DFT results

hexagonal boron nitride, B–Al complex (B$_\text{N}$–Al$_\text{B}$), at the measured lattice, charge +1, spin 1/2, about Cs symmetry, nucleus: N with 3 B at 1.45 Å, 3.13 Å from the atom with the most spin by PBEsol on HSE06 geometries -> isotropic ¹⁴N hyperfine coupling a 2.22 MHz, axial ¹⁴N hyperfine coupling b (A∥ = a + 2b) 0.90 MHz, quadrupole coupling eQVzz/h of ¹⁴N 0.34 MHz, net spin on the atom (in its Voronoi cell) 0.017 electrons